Computed values

Task: estimate the transition-state theory on HSE06-D3(BJ)//r2SCAN+rVV10 result for the etch step (*Si)2(*SiH)Si(NH2) + H2O(g) + H2O(g) → (*Si)2(*SiH)Si(OH) + H2O(g) + NH3(g) (H2O replacing NH2, with a second H2O as the proton's relay) on Si(100)-(2×1) saturated with coadsorbed NH<sub>2</sub> and H (one of each per dimer, NH<sub>2</sub> in a same-side arrangement along the row) (1.18 nm² supercell) (remark: r2SCAN+rVV10 missed its lab check on barriers).
Answer: base-10 logarithm of the first-order rate constant in s⁻¹ for reaction of the adsorbed reactant at 25 °C -4.3, base-10 logarithm of the first-order rate constant in s⁻¹ for reaction of the adsorbed reactant at 250 °C 1.9 and base-10 logarithm of the first-order rate constant in s⁻¹ for reaction of the adsorbed reactant at 600 °C 5.1